* non-crystalline InGaZnO4 with 6.9 surface OH groups per square nanometer, reaction MoO2Cl2 → MoO2Cl* + Cl* at a full inhibitor layer of butanethiol (bound by BuSH + OH* → C4H9S* + H2O; 5.2 per nm²), cell footprint 1.16 nm², gas pressure set to 10 Pa: transition-state theory on optB88-vdW//r²SCAN+rVV10 (remark: not checked against measurements; an unconfirmed saddle; one patch of a glass that a learned potential made; the slab has a lower form; with estimated vibrations) log10 of the rate constant of the reaction from the adsorbed state in s⁻¹ (400 °C) 6.6
* otherwise H-covered Si(001) with a (2×1) reconstruction, reaction C2H5* → H* + C2H4(g) (β-hydride elimination; the group's β H atom goes to the Si atom that bore the alkyl) at the two atoms of one dimer (Si-C2H5 and Si-H), 2.36 nm² simulation cell: transition-state theory on ωB97M-V//r²SCAN+rVV10 with a CCSD(T) cluster correction (remark: not checked against measurements) log10 of the rate constant of crossing the barrier in s⁻¹ (400 °C) -14.4, log10 of the rate constant of crossing the barrier in s⁻¹ (600 °C) -8.0, log10 of the rate constant of crossing the barrier in s⁻¹ (800 °C) -4.0, log10 of the rate constant of crossing the barrier in s⁻¹ (1000 °C) -1.2
* α-cristobalite SiO2(101) with 4.9 single silanols per nm², W atom (in Cl4W; bonded to 4 Cl, and to O of the surface) of the adsorbed product of the step O-H* + WCl5 → O-WCl4* + HCl, coverage 0.61 per nm²: r²SCAN+rVV10 (remark: the product may have lower forms) shortest bond length W-Cl 2.25 Å, longest bond length W-Cl 2.39 Å, bond length W-O (to the surface) 1.80 Å, height above the adsorbate-free surface's top heavy atom 1.4 Å
* bare TiN(100), reaction Ru(chd)(CO)3 → Ru(chd)(CO)2* + CO* (Ru(chd)(CO)3 = tricarbonyl(1,3-cyclohexadiene)ruthenium) at a full inhibitor layer of butylphosphonic acid (bound by BuPO3H2 → PC4H10O3* + ½ H2; 5.6 per nm²), 1.78 nm² cell, gas at 10 Pa: transition-state theory on rev-vdW-DF2//r²SCAN+rVV10 (remark: not checked against measurements; a surface atom is drawn up, over an unknown barrier; from a constrained structure, not a true saddle; its electronic state is in doubt; the final products' energy is unknown; with estimated vibrations) log10 of the net rate per site in s⁻¹, ignoring competing reactions (150 °C) -107.8, log10 of the net rate per site in s⁻¹, ignoring competing reactions (250 °C) -87.7, log10 of the net rate per site in s⁻¹, ignoring competing reactions (350 °C) -74.1
* bare (0001) face of ruthenium, reaction Ru(dmbd)(CO)3 → Ru(dmbd)(CO)3* (between the inhibitors; Ru(dmbd)(CO)3 = tricarbonyl(2,3-dimethylbutadiene)ruthenium) at a full inhibitor layer of (dimethylamino)trimethylsilane (bound by SiMe3(NMe2) → SiC5H14N* + ½ H2; 1.9 per nm²), cell footprint 1.57 nm², gas pressure set to 10 Pa: transition-state theory on r²SCAN+rVV10 (remark: not checked against measurements; from a constrained structure, not a true saddle; the inhibitors move aside, over an unknown barrier; the top may be a constrained point on the way into the layer; with estimated vibrations) log10 of the prefactor of the reaction from the adsorbed state in s⁻¹ (250 °C) 12.1, log10 of the rate constant of the reaction from the adsorbed state in s⁻¹ (250 °C) -0.2
* substrate-free HfO2 film 4 cation layers thick, cut parallel to the (111) plane of the cubic Fm-3m crystal, clean surface, symmetry-constrained: r²SCAN+rVV10 (remark: not checked against measurements) energy of the crystal that it was cut from relative to the bulk monoclinic (P21/c) phase 203.1 meV per cation
* gadolinium and tantalum co-doped tetragonal-phase Hf0.5Zr0.5O2 (P42/nmc), at 3.12% and 3.12% of cation sites, respectively, fully relaxed, single Hf15Zr15GdTaO64 SQS: r²SCAN+rVV10 (remark: not checked against measurements; 4f levels left out) calculated band gap (counting any defect levels) 4.45 eV
* bare Cu(111), reaction HfCp(NMe2)3 → C11H22HfN3* + H* (by C-H scission; HfCp(NMe2)3 = (cyclopentadienyl)tris(dimethylamido)hafnium) at a full inhibitor layer of pivalic acid (bound by tBuCOOH → C5H9O2* + ½ H2; 3.4 per nm²), less one molecule per cell,, 1.48 nm² cell, gas at 10 Pa: transition-state theory on rev-vdW-DF2//r²SCAN+rVV10 (remark: not checked against measurements; an unconfirmed saddle; the inhibitors move aside, over an unknown barrier; with estimated vibrations) Arrhenius activation energy of the reaction from the adsorbed state (250 °C) 1.49 eV, log10 of the rate constant of the reaction from the adsorbed state in s⁻¹ (250 °C) -1.6, log10 of the reverse rate constant in s⁻¹ (250 °C) 5.8, log10 of the reaction probability per collision (250 °C) -12.9
* solution reaction HF + Zr(OH)3(OSi(OH)3) → Si(OH)4 + ZrF(OH)3 (solvent: water), solutes in molecular (undissociated) form, 1 M in pure water, implicit solvation only: LC-ωPBE-D3(BJ)/SMD//B3LYP-D4 (remark: checked against only a few measurements; the continuum hydrates HF too weakly) Gibbs energy of reaction at 25 °C -43.2 kJ/mol
* cubic boron monoarsenide (#216), Si_{As}, growth conditions chosen to minimise the dopant's formation energy, chemical potentials of -0.33 eV (Si) and 0 eV (As) referenced to the elements: r²SCAN with HSE06 band edges + a hydrogenic model with r²SCAN's band mass (remark: not checked against measurements) formation energy with Fermi level at valence band top (charge 0) 1.40 eV
* ZrO2 (Pca21), H on O's site, on the 4a site with 3 Zr + 1 O neighbours at a mean 2.23 Å: r²SCAN with HSE06 band edges + a polaron self-interaction correction (remark: the carriers may be the host's own; a charge may not be stable; this method missed its lab check on levels) zero phonon line (hole capture at charge 0) 4.74 eV, relaxation energy (hole capture at charge 0) 0.80 eV, mean phonon energy (hole capture at charge 0) 65 meV, lower bound on the Huang Rhys factor (hole capture at charge 0) 12.4, classical barrier to nonradiative capture (hole capture at charge 0) 4.86 eV, emission width at 300 K (hole capture at charge 0) 0.58 eV
* gas-phase dissociative ionization e⁻ + GeCpMe3 → GeCpMe2 + CH3⁺ + 2 e⁻: ωB97M-V//ωB97X-D3(BJ) (remark: not checked against measurements) thermochemical threshold energy at 0 K 13.15 eV
* [Fe(C3H4N2)2(H2O)4]3+ in water, octahedral, sextet, ligand bound by 2 ring N, protonated at ring N ×2; ligand, in any protonation state: imidazole: ωB97M-V/SMD//B3LYP-D4 with no outer waters HOMO energy -9.631 eV, LUMO energy (may be a diffuse state) -2.324 eV, continuum solvation energy -1620.9 kJ/mol, dipole moment (about the center of mass) 11.46 D
* zirconium vacancy on the (100) surface of AuCu3-type Al3Zr with mixed Al/Zr termination, most stable termination, unreconstructed: RPBE (remark: the same calculation in r2SCAN missed its lab check on pure metals' adatoms) migration barrier 2.78 eV, activation energy of diffusion, formation plus migration (stoichiometric crystal at 300 °C) 3.37 eV
* Al in place of Hf at the 180° domain wall on (010) in polar orthorhombic (Pca21) Hf0.5Zr0.5O2, with the tetragonal pattern kept and the polar layers in register, cations ordered in planes that alternate along c, charge -1, defect at (0, 0, 0) of the non-polar parent's cell, one defect per 53 Å² of wall, wall moving with oxygen staying in its cation tetrahedron: r²SCAN+rVV10 (remark: not checked against measurements; the wall slides freely from some places; uncorrected for its images' field, which can attract the wall) highest overall climb for the wall to pass the defect (easier direction) 0.523 eV, highest overall climb for the wall to pass the defect (harder direction) 0.523 eV
* F-atom loss on electron ionization of gaseous CH2FO (products: HCHO⁺ + F + 2 e⁻), parent molecule: fluoromethoxy radical: CCSD(T)//ωB97X-D3(BJ) (remark: not checked against measurements) thermochemical threshold energy at 0 K 12.59 eV